Calculated properties

DD-PBE0 on HSE06 geometries run on 4H-SiC [P63mc], interstitial Ru, 4H polytype, charge -1, spin 1/2, about C1 symmetry, nucleus: Si with 4 C at 1.86 to 2.01 Å and 1 Ru at 2.28 Å, 2.28 Å from the atom with the most spin finished: integrated spin magnetization in the atom's Voronoi volume = 0.009 electrons
DFT-r2SCAN run on a-InGaZnO (In:Ga:Zn = 3:2:1), Zn atom (bonded to 3 O; to 4 O without the defect; 2.47 Å from the defect) at an O vacancy (charge 0; the missing O was bonded to 1 Ga and 3 Zn; nearest metals Zn at 1.6 Å, Ga at 1.7 Å, Zn at 2.3 Å, Zn at 2.5 Å and In at 3.2 Å) (remark: not checked against measurements; a learned potential made the glass; with the core hole its sign may differ) finished: Zn 1s BE shift (initial state only) vs. mean Zn BE of the defect-free film = 0.48 eV, initial-state Zn 1s core-level binding energy shift relative to the same atom in the defect-free structure = 0.81 eV
PBEsol on rescaled r²SCAN geometries run on NbP [I41md, #109], suspended (112)-oriented film, 1.09 nm in thickness,, asymmetric slab of 10 atomic layers, ordered N adlayer (3.4 atoms/nm²) on the Nb-terminated top surface (remark: functionals differ widely on its moments) finished: maximum atomic magnetic moment = 0.00 μ_B
r²SCAN+rVV10 on rescaled rev-vdW-DF2 geometries run on Sn substituting for one Ni atom 1.7 Å beneath the (100) surface of ferromagnetic Ni (remark: the same calculation in rev-vdW-DF2 missed its lab check on pure metals) finished: ΔE_sub for Sn replacing Ni, bulk α-Sn and ferromagnetic solid Ni references = 0.22 eV, seg. energy (ref. like site at depth 5.2 Å, negative favors this site) = 0.14 eV